Computed values

[r2SCAN meta-GGA] V2FePt in P4/mmm: V 3d partial density of states at the Fermi level per eV per V atom = 1.05, Fe 3d partial density of states at the Fermi level per eV per Fe atom = 0.60, Pt 5d partial density of states at the Fermi level per eV per Pt atom = 0.25